First-principles data

Crystal & Case & Theory & Remark & out-of-plane electric field in the film (negative when opposite to the polarization) [MV/cm] \\
\hline
a shorted capacitor of polar (Pca21) ZrO2 (001) between O-ended RuO2(100) electrodes & 8 cation planes thick, rutile RuO2 strained to fit the film, abrupt single-domain model, polarization counted from cubic fluorite, polarity named as it started & PBEsol on r2SCAN+rVV10 geometries & not checked against measurements; the film's middle turned into the tetragonal phase; an electrode reconstructed; sensitive to spin & 0.4 \\